Computed values

According to HSE06, a Ni dopant on a Ga site (Ni_Ga) in GaN (charge -1, spin 1, about C1 symmetry, nucleus: Ni with 4 N at 2.01 to 2.03 Å, part of the defect and with the most spin) (remark: transition-metal guests' couplings missed their lab check; much of the isotropic part may be the PAW potential's error; the orbital term is left out, and may be large) has an isotropic ⁶¹Ni hyperfine interaction of 49.8 MHz.

According to PBEsol ΔSCF on r2SCAN+rVV10 geometries, a C atom (bonded to 3 H and C; one of 3 alike) of intact adsorbed dicobalt hexacarbonyl tert-butylacetylene on clean amorphous InGaZnO4 surface (adsorbate coverage of 0.86 per nm²) (remark: not checked against measurements; one small patch, and a learned potential made the glass) has a core-level C 1s binding-energy shift (relative to C bonded to 3 H and C in gaseous CCTBA) of -0.20 eV.